Calculated properties

V₂MoO₇ (space group No. 4) | r²SCAN+U+rVV10 | mass density 4.90 g cm⁻³ | energy above the convex hull of competing phases 18 meV per atom
Co₃PdCu₄ (space group No. 123) | DFT-r2SCAN | mass density 9.51 g cm⁻³ | energy above the convex hull of competing phases 55 meV per atom | cohesive energy of the solid 4.23 eV per atom | density of states at the Fermi energy 0.53 per eV per atom
lead dioxide (space group No. 164) | vdW-DF-cx | mass density 8.92 g cm⁻³ | energy above the convex hull of competing phases 115 meV per atom [experiment: PbO2 (phase not stated): density = 9375 kg/m³, or 9.375 g/cm³ (tetragonal)]
Cs5Ca10Br2Cl2F21 (space group C2) | DFT-PBEsol | mass density 3.85 g cm⁻³ | energy above the convex hull of competing phases 39 meV per atom
W₂Mo₂Mn₃ (space group No. 191) | DFT-PBEsol | mass density 12.92 g cm⁻³ | energy above the convex hull of competing phases 68 meV per atom | density of states at the Fermi energy 1.32 per eV per atom
TiO(CO₃) (space group No. 62) | r²SCAN+rVV10 | mass density 3.11 g cm⁻³ | cohesive energy of the solid 6.35 eV per atom
Sr₃NiO₄ (space group No. 47) | r²SCAN+U | mass density 5.38 g cm⁻³ | energy above the convex hull of competing phases 36 meV per atom
Cr₂SiOSe₄ (space group No. 12) | r²SCAN+rVV10 | mass density 4.61 g cm⁻³ | energy above the convex hull of competing phases 83 meV per atom | cohesive energy of the solid 4.35 eV per atom | density of states at the Fermi energy 0.19 per eV per atom